cubic NiAlGe (F-43m, no. 216) was studied in HSE06, where its density of states within about 0.2 eV of the Fermi energy equals 0.270 states/eV per atom and its average Fermi velocity equals 11.19 10⁵ m/s. a (10-10)-oriented trigonal Y3Ag2Al surface (P-3m1, no. 164) (4.4 Å film) was studied in r2SCAN+SOC, where its density of states within about 0.2 eV of the Fermi energy equals 1.088 states/eV per atom. Within HISS, the (110) surface of FeSi (Pm-3m) (5.8 Å film) is found to have a density of states within about 0.2 eV of the Fermi energy of 0.253 states/eV per atom. Within r2SCAN, a (0 1 0)-oriented orthorhombic LaRh2Zn5 surface (Immm, no. 71) (3.7 Å film) (remark: doubtful) is found to have a density of states within about 0.2 eV of the Fermi energy of 0.385 states/eV per atom.